## AlCoPtTi [Pmmm, orthorhombic], (001) biaxial strain, ε = -2.4%
PBE results
magnetic moment per atom: 0.22 μB/atom